First-principles data

## orthorhombic perovskite CaOsO₃
HSE06 results
calculated minimum direct band gap: 0.71 eV

## sodium copper mercury chloride Na₂CuHgCl₆ [#1]
HSE06 results
calculated minimum direct band gap: 2.74 eV
calculated band gap in the presence of spin-orbit coupling: 2.69 eV

## calcium indium gallium fluoride Ca₂InGaF₈ [#10]
HSE06 results
calculated minimum direct band gap: 3.77 eV
calculated band gap in the presence of spin-orbit coupling: 3.38 eV

## C5H9N2O8Y [C2221]
HSE06 results
calculated minimum direct band gap: 6.44 eV
calculated band gap in the presence of spin-orbit coupling: 6.37 eV

## As1 Ge1 Te1 [#52]
HSE06 results
calculated minimum direct band gap: 1.62 eV
calculated band gap in the presence of spin-orbit coupling: 1.53 eV
calculated minimum direct band gap with spin-orbit coupling: 1.53 eV

## C₁₀H₁₆N₁₀OS₂ [#2]
r2SCAN+rVV10 results
calculated minimum direct band gap: 2.46 eV

## silver tetrafluoroaurate (AgAuF₄) [#140]
GW (G0W0 from r2SCAN) results
calculated minimum direct band gap: 3.01 eV
VBM quasiparticle weight Z: 0.63
Z factor at the conduction band edge: 0.70
calculated band gap in the presence of spin-orbit coupling: 2.92 eV
calculated minimum direct band gap with spin-orbit coupling: 2.92 eV

## hafnium titanate (HfTiO₄) [#88]
GW (G0W0 from r2SCAN) results
calculated minimum direct band gap: 5.47 eV
VBM quasiparticle weight Z: 0.76
Z factor at the conduction band edge: 0.75
calculated band gap in the presence of spin-orbit coupling: 5.31 eV
calculated minimum direct band gap with spin-orbit coupling: 5.47 eV
experiment: HfTiO4 (orthorhombic, Pbcn): optical gap 3.42 eV (film, annealed, indirect allowed transition, XPS Hf:Ti 0.38:0.62, optical absorption)

## cesium rubidium calcium fluoride Cs₂RbCa₂F₇ [#139]
r2SCAN results
calculated minimum direct band gap: 7.23 eV

## manganese(III) arsenate (MnAsO₄) [#65]
HSE06 results
calculated minimum direct band gap: 3.61 eV

## B5 F3 O7 Pb1 [#36]
HSE06 results
calculated minimum direct band gap: 7.37 eV
calculated band gap in the presence of spin-orbit coupling: 6.21 eV
calculated minimum direct band gap with spin-orbit coupling: 6.28 eV

## cubic rubidium manganese trichloride
HSE06 results
calculated minimum direct band gap: 5.54 eV

## strontium copper fluoride SrCuF₄ [#36]
HSE06 results
calculated minimum direct band gap: 4.70 eV

## zirconium nickel indium antimonide Zr₂Ni₂InSb [#6]
HSE06 results
calculated minimum direct band gap: 0.35 eV
calculated band gap in the presence of spin-orbit coupling: 0.35 eV
calculated minimum direct band gap with spin-orbit coupling: 0.35 eV

## Li2ScAsSe4 [P2/m]
r2SCAN results
calculated minimum direct band gap: 1.82 eV

## CoCl₂·4H₂O [#14]
HSE06 results
calculated minimum direct band gap: 4.89 eV